Computed values

[r2SCAN on r2SCAN+rVV10 geometries] organosilica glass (SiCOH) with equimolar CH3 and Si (model composition Si22C22O33H66), reaction Si-CH3 + H2S → Si-SH + CH4 of one molecule with one Si-CH3 bond, at one 1.85 Å bond picked for a low transition state, with the attacked Si bonded to 2 O and 2 C, and the leaving C to 3 H and 1 Si at angles of 111°, 111° and 113° to the bond (remark: not checked against measurements; the glass is a bond-switching model): ΔE(free molecule + empty glass → pre-reaction complex) = -0.08 eV
[r2SCAN+rVV10] vitreous As2Se3, reaction As-As + HCl → As-Cl + H-As of one molecule with one As-As bond, at one 2.53 Å bond picked for a low product, with the attacked As bonded to 2 Se and 1 As, and the leaving As to 1 Se and 2 As at angles of 85° and 95° to the bond (remark: not checked against measurements; a learned potential made the glass): ΔE(free molecule + empty glass → pre-reaction complex) = 0.03 eV